formula & system & functional & remark & result \\
\hline
MoCl$_{5}$* + SiI$_{3}$* → MoCl$_{4}$* + SiClI$_{3}$* on Si-terminated h-MoSi$_{2}$(10-11) & - & harmonic transition-state theory on optB88-vdW//rev-vdW-DF2 & the same calculation in rev-vdW-DF2 missed its lab check on barriers; the surface itself rearranges; the path may rise further; a much lower path may exist; only an estimate, as no saddle converged & log10 of the backward rate constant in site⁻¹ s⁻¹ at 300 °C and unit coverages 4.6 \\
surface step SiH$_{3}$N(C(CH$_{3}$)(NCH(CH$_{3}$)$_{2}$))(CH(CH$_{3}$)$_{2}$)* → SiH$_{3}$* + iPr-amd* on Ni/Si-terminated NiSi (010) (cell setting b < a < c) & iPr-amd: N,N'-diisopropylacetamidinate & harmonic transition-state theory on r²SCAN+rVV10//rev-vdW-DF2 & the same calculation in rev-vdW-DF2 missed its lab check on barriers; a pose with a barely broken bond is lower; the surface itself rearranges; the barrier may be too low, as DFT didn't follow the whole path & log10 of the backward rate constant in site⁻¹ s⁻¹ at 300 °C and unit coverages -1.8 \\
reaction Rh(CH2CHCHCH2)(Cp)* → Rh(CH2CHCHCH2)* + (Cp)* on Rh(100) & - & harmonic transition-state theory on r²SCAN+rVV10//rev-vdW-DF2 & the same calculation in rev-vdW-DF2 missed its lab check on barriers; it probably has a faster way to split & log10 of the backward rate constant in site⁻¹ s⁻¹ at 300 °C and unit coverages -0.1; log10 of the reactive sticking coefficient at 300 °C 0.0 \\
decomposition of adsorbed SiH$_{3}$Cl to adsorbed SiH$_{2}$Cl and adsorbed H on silicon-terminated TaSi$_{2}$(10-12) with 11.8 preadsorbed silicon atoms per square nanometer & slab area 1.53 × 10⁻¹⁴ cm² per cell & harmonic transition-state theory on RPBE//rev-vdW-DF2 & - & log10 of the backward rate constant in site⁻¹ s⁻¹ at 300 °C and unit coverages -2.1; log10 of the reactive sticking coefficient at 300 °C -10.2 \\
reaction SiH$_{2}$Cl$_{2}$* → SiH$_{2}$Cl* + Cl* on Si-terminated NbSi$_{2}$(10-12) precovered with 9.1 Cl per nm² & slab area 1.53 × 10⁻¹⁴ cm² per cell & harmonic transition-state theory on rev-vdW-DF2 & this method missed its lab check on clean surfaces' barriers; the surface itself rearranges; the layer rearranges into a higher form than its reference, and a lower one may exist; an adsorbed state may be short-lived; the layer has a lower arrangement that the search missed; counts from the reactant's rearranged layer; the top may be too high, as its layer is in a higher form than the reactant's; the search may have missed a lower arrangement of the layer; may include a further rebuilding of the surface; only an estimate, as no saddle converged & log10 of the backward rate constant in site⁻¹ s⁻¹ at 300 °C and unit coverages -2.2 \\
the reaction Ru(CH3NC(CH3)NCH2)(Me-amd)(CO)2* → Ru(Me-amd)(CO)2* + CH3NC(CH3)NCH2* on Ru(0001) & Me-amd: N,N'-dimethylacetamidinate & harmonic transition-state theory on RPBE//rev-vdW-DF2 & a ligand is bound by another atom than usual; the barrier may be far too high, as the path may not begin at the reactant's lowest pose; no saddle, as the path falls straight to the products & log10 of the backward rate constant in site⁻¹ s⁻¹ at 300 °C and unit coverages 1.8 \\
reaction Al(hfac)(CH3)2* → Al(hfac)(CH3)* + CH3* on Al/Cu-terminated θ-CuAl2(101) & hfac: hexafluoroacetylacetonate & harmonic transition-state theory on RPBE//rev-vdW-DF2 & the barrier may be far too high, as the top wasn't joined to the reactant; no saddle, as the path falls straight to the products & log10 of the backward rate constant in site⁻¹ s⁻¹ at 300 °C and unit coverages -0.9; log10 of the reactive sticking coefficient at 300 °C -18.1 \\
Co(CH$_{2}$CHCH$_{2}$)(CO)$_{3}$(a) → Co(CO)$_{3}$(a) + CH$_{2}$CHCH$_{2}$(a), CoSi$_{2}$(110), Co/Si termination & - & harmonic transition-state theory on r²SCAN+rVV10//rev-vdW-DF2 & the same calculation in rev-vdW-DF2 missed its lab check on barriers; the path may rise further; only an estimate, as no saddle converged; further bonds break past the saddle & log10 of the backward rate constant in site⁻¹ s⁻¹ at 300 °C and unit coverages -14.1; log10 of the reactive sticking coefficient at 300 °C -0.9 \\
Si$_{3}$H$_{8}$* → SiH$_{3}$SiH$_{2}$SiH$_{2}$* + H* on the Ni-terminated (100) surface of δ-Ni$_{2}$Si (b < a < c setting) with 2.9 CH$_{2}$CHCH$_{2}$/nm² preadsorbed & slab area 1.05 × 10⁻¹⁴ cm² per cell & harmonic transition-state theory on optB88-vdW//rev-vdW-DF2 & the same calculation in rev-vdW-DF2 missed its lab check on clean surfaces' barriers; the layer rearranges into a higher form than its reference, and a lower one may exist; an adsorbate has partly split & log10 of the backward rate constant in site⁻¹ s⁻¹ at 300 °C and unit coverages 9.4 \\
dissociative step Si$_{2}$H$_{6}$* → 2 SiH$_{3}$* on the Si-terminated Mo$_{3}$Si(110) slab precovered to 5.9 I nm⁻² & slab area 1.35 × 10⁻¹⁴ cm² per cell & harmonic transition-state theory on rev-vdW-DF2 & this method missed its lab check on clean surfaces' barriers; an adsorbed state may be short-lived; the layer rearranges into a higher form than its reference, and a lower one may exist & log10 of the backward rate constant in site⁻¹ s⁻¹ at 300 °C and unit coverages 4.5 \\
formation of MoN* and PF$_{3}$* from MoN(PF$_{3}$)* on the Mo/N-terminated (001) facet of β-phase Mo$_{2}$N & - & harmonic transition-state theory on rev-vdW-DF2 & this method missed its lab check on barriers; no saddle was found on the path & log10 of the backward rate constant in site⁻¹ s⁻¹ at 300 °C and unit coverages 10.5 \\
reaction NH$_{3}$* + Cl* → NH$_{2}$* + HCl* on Al/Cu-terminated η2-CuAl(001) (axes b < c < a) & - & harmonic transition-state theory on optB88-vdW//rev-vdW-DF2 & the same calculation in rev-vdW-DF2 missed its lab check on barriers & log10 of the backward rate constant in site⁻¹ s⁻¹ at 300 °C and unit coverages 8.5 \\
bond scission in adsorbed SiBrI yielding SiI* + Br* on the Si/Ti-terminated (131) plane of the C54 polymorph of TiSi$_{2}$ (Miller indices for a < b < c) & - & harmonic transition-state theory on optB88-vdW//rev-vdW-DF2 & the same calculation in rev-vdW-DF2 missed its lab check on barriers; further bonds break past the saddle & log10 of the backward rate constant in site⁻¹ s⁻¹ at 300 °C and unit coverages 6.8 \\
Al(acac)(CH$_{3}$)$_{2}$* → Al(CH$_{3}$)$_{2}$* + acac* on Co(0001) & acac: acetylacetonate & harmonic transition-state theory on RPBE//rev-vdW-DF2 & a lower path, on which other bonds change too, may exist; only an estimate, as no saddle converged; further bonds break past the saddle & log10 of the backward rate constant in site⁻¹ s⁻¹ at 300 °C and unit coverages 2.7; log10 of the reactive sticking coefficient at 300 °C -32.5 \\
the reaction SiCl4* → SiCl3* + Cl* on Si-terminated IrSi(011) (axes b < a < c) precovered with 10.2 P per nm² & 1.57 nm² cell & harmonic transition-state theory on optB88-vdW//rev-vdW-DF2 & the same calculation in rev-vdW-DF2 missed its lab check on clean surfaces' barriers; the surface itself rearranges; the layer rearranges into a higher form than its reference, and a lower one may exist; an adsorbed state may be short-lived; DFT didn't follow the whole path & log10 of the backward rate constant in site⁻¹ s⁻¹ at 300 °C and unit coverages 7.8 \\
reaction H2* + I* → HI* + H* on Al-terminated Al3Ti(110) precovered with 6.4 I per nm² & slab area 1.4 × 10⁻¹⁴ cm² per cell & harmonic transition-state theory on r²SCAN+rVV10//rev-vdW-DF2 & the same calculation in rev-vdW-DF2 missed its lab check on clean surfaces' barriers; the layer has a lower arrangement that the search missed; the surface itself rearranges; may be too fast, as any rise to the separated fragments isn't counted; a reactant or product has no intact minimum & log10 of the backward rate constant in site⁻¹ s⁻¹ at 300 °C and unit coverages 3.9 \\
reaction Ir(C2H4)2(Cp)* → Ir(C2H4)(Cp)* + C2H4* on Ir(100) & - & harmonic transition-state theory on optB88-vdW//rev-vdW-DF2 & the same calculation in rev-vdW-DF2 missed its lab check on barriers; an adsorbate's ring lies on the surface, and has nearly left its metal & log10 of the backward rate constant in site⁻¹ s⁻¹ at 300 °C and unit coverages -26.9 \\
the reaction SiH3Cl* → SiH2Cl* + H* on Ru/Si-terminated CsCl-type RuSi(110) precovered with 14.4 Si per nm² & 0.97 nm² cell & harmonic transition-state theory on RPBE//rev-vdW-DF2 & the surface itself rearranges & log10 of the backward rate constant in site⁻¹ s⁻¹ at 300 °C and unit coverages 1.5 \\
reaction Ni(EtCp)2* → Ni(EtCp)* + (EtCp)* on Ni(111) & - & harmonic transition-state theory on RPBE//rev-vdW-DF2 & only an estimate, as no saddle converged & log10 of the backward rate constant in site⁻¹ s⁻¹ at 300 °C and unit coverages -8.3; log10 of the reactive sticking coefficient at 300 °C -16.7 \\
Mo(CO)5* → Mo(CO)4* + CO* on Si-terminated Mo5Si3(110) & - & harmonic transition-state theory on RPBE//rev-vdW-DF2 & - & log10 of the backward rate constant in site⁻¹ s⁻¹ at 300 °C and unit coverages 7.1 \\
elementary step SiI$_{3}$OCH(CH$_{3}$)$_{2}$* → SiI$_{2}$OCH(CH$_{3}$)$_{2}$* + I* at the Si/Ti-terminated (0001) surface of Ti$_{5}$Si$_{3}$ & - & harmonic transition-state theory on RPBE//rev-vdW-DF2 & the program warned about an electronic state; it probably has a faster way to split & log10 of the backward rate constant in site⁻¹ s⁻¹ at 300 °C and unit coverages -7.9; log10 of the reactive sticking coefficient at 300 °C 0.0 \\
Si$_{2}$H$_{6}$(ads) → SiH$_{3}$SiH$_{2}$(ads) + H(ads) on RhSi(011) (MnP structure, b < a < c), Si termination, Si precoverage 12.6 nm⁻² & slab area 1.58 × 10⁻¹⁴ cm² per cell & harmonic transition-state theory on RPBE//rev-vdW-DF2 & the search may have missed a lower arrangement of the layer & log10 of the backward rate constant in site⁻¹ s⁻¹ at 300 °C and unit coverages 2.7; log10 of the reactive sticking coefficient at 300 °C -8.6 \\
H$_{2}$* + Cl* → HCl* + H* at the (110) facet of RhAl terminated by both Al and Rh, with 6.9 Cl per nm² already preadsorbed & slab area 1.01 × 10⁻¹⁴ cm² per cell & harmonic transition-state theory on rev-vdW-DF2 & this method missed its lab check on clean surfaces' barriers; an adsorbed state may be short-lived & log10 of the backward rate constant in site⁻¹ s⁻¹ at 300 °C and unit coverages 9.6 \\
reaction Ru(cyclo[CCHCHCHCH])(Cp)* → Ru(Cp)* + cyclo[CCHCHCHCH]* on Al/Ru-terminated RuAl(110) & - & harmonic transition-state theory on optB88-vdW//rev-vdW-DF2 & the same calculation in rev-vdW-DF2 missed its lab check on barriers; the barrier may be too low, as DFT didn't follow the whole path & log10 of the backward rate constant in site⁻¹ s⁻¹ at 300 °C and unit coverages 8.0 \\
the reaction H2* + Cl* → HCl* + H* on Si-terminated PtSi(011) (axes b < a < c) precovered with 6.3 Cl per nm² & 1.58 nm² cell & harmonic transition-state theory on RPBE//rev-vdW-DF2 & the surface itself rearranges & log10 of the backward rate constant in site⁻¹ s⁻¹ at 300 °C and unit coverages -0.5 \\
dissociation of adsorbed H$_{2}$O$_{2}$ into adsorbed OOH and H on O-precovered Mo(110) (10.7 O atoms per nm²) & slab area 1.12 × 10⁻¹⁴ cm² per cell & harmonic transition-state theory on optB88-vdW//rev-vdW-DF2 & the same calculation in rev-vdW-DF2 missed its lab check on clean surfaces' barriers; the layer rearranges into a lower form than its reference; a bond is so stretched that an adsorbate may be little more than its pieces; a pose with a barely broken bond is lower; includes a transfer of charge that depends on the cell, and is probably overstated; an adsorbed state may be short-lived; the layer has a lower arrangement that the search missed; only an estimate, as no saddle converged & log10 of the backward rate constant in site⁻¹ s⁻¹ at 300 °C and unit coverages -5.8 \\
Al(CH$_{3}$)$_{3}$* → Al(CH$_{3}$)$_{2}$* + CH$_{3}$* over NiAl(110) terminated by Al and Ni, CH$_{2}$CHCH$_{2}$ precoverage 3.2 nm⁻² & slab area 0.94 × 10⁻¹⁴ cm² per cell & harmonic transition-state theory on r²SCAN+rVV10//rev-vdW-DF2 & the same calculation in rev-vdW-DF2 missed its lab check on clean surfaces' barriers; the saddle has no imaginary mode on a rigid slab & log10 of the backward rate constant in site⁻¹ s⁻¹ at 300 °C and unit coverages 6.6 \\
elementary step WO(C$_{6}$H$_{6}$)* + * → WO* + C$_{6}$H$_{6}$* on W(110) & - & harmonic transition-state theory on optB88-vdW//rev-vdW-DF2 & the same calculation in rev-vdW-DF2 missed its lab check on barriers & log10 of the backward rate constant in site⁻¹ s⁻¹ at 300 °C and unit coverages 10.4 \\
reaction SiH$_{3}$CH$_{3}$* → CH$_{3}$* + SiH$_{3}$* on Co/Si-terminated CoSi(100) precovered with 2.6 acac per nm² & 1.56 nm² cell, acac: acetylacetonate & harmonic transition-state theory on RPBE//rev-vdW-DF2 & no saddle, and the path may rise further & log10 of the backward rate constant in site⁻¹ s⁻¹ at 300 °C and unit coverages 11.1; log10 of the reactive sticking coefficient at 300 °C, neglecting site blocking by the layer -19.1 \\
acac* + H$_{2}$O$_{2}$* → Hacac* + OOH* on Cu(111) & Hacac: acetylacetone (enol), acac: acetylacetonate & harmonic transition-state theory on RPBE//rev-vdW-DF2 & - & log10 of the backward rate constant in site⁻¹ s⁻¹ at 300 °C and unit coverages 9.9 \\